DFT results

La2Se3 (space group P21/m), (010) surface, 10.6 Å film by LDA => electron affinity χ 4.41 eV